Simulation summary

formula & space group & system & functional & remark & result \\
\hline
intermetallic Ru$_{2}$Al$_{3}$ & I4/mmm, No. 139 & Sc atom occupying an Al lattice site (Sc$_\text{Al}$), lowest-energy inequivalent site & RPBE on r²SCAN geometries & not checked against measurements & defect formation energy of dissolved Sc, chemical potentials fixed by bulk Sc and bulk Al 0.09 eV \\
HfC (hafnium carbide) & Fm-3m, No. 225 & Rh atom occupying a Hf lattice site (Rh$_\text{Hf}$) & r2SCAN & not checked against measurements & defect formation energy of dissolved Rh, chemical potentials fixed by bulk Rh and bulk Hf 4.58 eV \\
an extra Co atom in amorphous SiO2 of ordinary density, built by bond switching & - & charge +2, Fermi level at mid-gap, mean over cells' lowest sites & DD-PBE0 on r²SCAN geometries & not checked against measurements; the glass is a bond-switching model & solution energy relative to a free Co atom -1.79 eV \\
an extra Zn atom in amorphous MoN & - & relaxed from the largest voids, mean over sites & RPBE on r²SCAN geometries & not checked against measurements; a learned potential made the glass & solution energy referenced to bulk Zn 1.13 eV \\
intermetallic ScAl & Pm-3m, No. 221 & Nb atom occupying an Al lattice site (Nb$_\text{Al}$), rich limits from the elemental reference phases or the onset of spontaneous vacancy formation, neglecting secondary compound phases & PBEsol on r²SCAN geometries & not checked against measurements & defect formation energy of dissolved Nb, Sc-rich chemical potentials, bulk Nb reference -0.53 eV; defect formation energy of dissolved Nb, Al-rich chemical potentials, bulk Nb reference 0.41 eV \\
V2AlC & P63/mmc & Ni on V's site & r2SCAN & not checked against measurements & defect formation energy of dissolved Ni, chemical potentials fixed by bulk Ni and bulk V 1.79 eV \\
Ta$_{2}$AlC (tantalum aluminum carbide) & P6$_{3}$/mmc, No. 194 & Mg atom occupying a Ta lattice site (Mg$_\text{Ta}$) & RPBE on r²SCAN geometries & not checked against measurements & defect formation energy of dissolved Mg, chemical potentials fixed by bulk Mg and bulk Ta 1.51 eV \\
lanthanum interstitial in amorphous ZrSiO$_{4}$ & - & charge state +3, E$_{F}$ at midgap, averaged over the lowest-energy site of each cell & PBEsol on r²SCAN geometries & not checked against measurements; a learned potential made the glass & solution energy referenced to bulk La -5.37 eV; solution energy relative to a free La atom -10.12 eV \\
RuSi (ruthenium silicide) & Pm-3m, No. 221 & Al atom occupying a Si lattice site (Al$_\text{Si}$), rich limits from the elemental reference phases or the onset of spontaneous vacancy formation, neglecting secondary compound phases & PBEsol on r²SCAN geometries & not checked against measurements & defect formation energy of dissolved Al, Ru-rich chemical potentials, bulk Al reference -1.39 eV; defect formation energy of dissolved Al, Si-rich chemical potentials, bulk Al reference -0.47 eV \\
additional Ir atom in organosilicate glass (SiCOH) with a 25% fraction of CH$_{2}$ bridging groups & - & charge state -1, E$_{F}$ at midgap, averaged over the lowest-energy site of each cell & PBEsol on r²SCAN geometries & not checked against measurements; the glass is a bond-switching model & solution energy referenced to bulk Ir 4.25 eV; solution energy relative to a free Ir atom -4.12 eV \\
HfN (hafnium nitride) & Fm-3m, No. 225 & interstitial Nb (Nb$_\text{i}$) & PBEsol on r²SCAN geometries & not checked against measurements & solution energy of Nb relative to bulk Nb 11.31 eV \\
an extra In atom in amorphous La2O3 & - & charge +2, Fermi level at mid-gap, mean over cells' lowest sites & r²SCAN+rVV10 on r²SCAN geometries & not checked against measurements; a learned potential made the glass; an electronic state is unsure; the glass settled further in some cells & solution energy referenced to bulk In -0.06 eV; solution energy relative to a free In atom -2.70 eV \\
V$_{2}$N (vanadium nitride) & P-31m, No. 162 & one O atom captured by the V monovacancy, O with 5 V and 2 N neighbors, incl. V vacancy formation, μ_O from H$_{2}$O with H$_{2}$ as product, μ_V from pure V & PBEsol on rescaled r²SCAN geometries & not checked against measurements & heat of solution without zero-point correction 2.22 eV; ZPE-corrected solution energy (ZPE from r2SCAN) 2.02 eV \\
TiSi & Pnma & S trapped at a vacancy of Si, S next to 7 Ti and 2 Si, including the vacancy's formation, S taken from S2 gas, removed Si referred to the pure element & PBEsol on rescaled r²SCAN geometries & not checked against measurements & heat of solution without zero-point correction -0.59 eV; ZPE-corrected solution energy (ZPE from r2SCAN) -0.57 eV \\
RhSi (rhodium silicide) & Pnma, No. 62 & Sn atom occupying a Si lattice site (Sn$_\text{Si}$), rich limits from the elemental reference phases or the onset of spontaneous vacancy formation, neglecting secondary compound phases & optB86b-vdW on r²SCAN geometries & not checked against measurements & defect formation energy of dissolved Sn, Rh-rich chemical potentials, bulk Sn reference -0.20 eV; defect formation energy of dissolved Sn, Si-rich chemical potentials, bulk Sn reference 1.37 eV \\
Ti$_{2}$AlC (titanium aluminum carbide) & P6$_{3}$/mmc, No. 194 & Fe atom occupying an Al lattice site (Fe$_\text{Al}$) & r2SCAN & not checked against measurements & defect formation energy of dissolved Fe, chemical potentials fixed by bulk Fe and bulk Al 1.95 eV \\